bare Mo(110), reaction MoOF4 → MoOF3* + F* at a full inhibitor layer of aniline (bound by aniline → C6H6N* + ½ H2; 2.6 per nm²), 1.54 nm² cell by optB88-vdW//r2SCAN+rVV10 (remark: not checked against measurements; the inhibitors move aside, over an unknown barrier; the top may be a constrained point on the way into the layer) => ΔETS (vs. separated reactants) -0.48 eV
monoclinic gallium sesquioxide, Sn–vacancy complex (Sn_Ga–V_O), charge +1, on the O site with 3 Ga at 1.84 to 1.94 Å and the Ga site with 4 O at 1.84 to 1.87 Å, atom: Ga with 5 O at 1.91 to 2.03 Å, 2.1 Å from the defect by PBEsol ΔSCF on r2SCAN geometries (remark: such values missed their lab check, which had only other elements) => Ga 2p BE shift referenced to the same crystallographic site in the pristine host 0.65 eV, Ga 2p binding energy minus its site-averaged value in the defect-free lattice 0.58 eV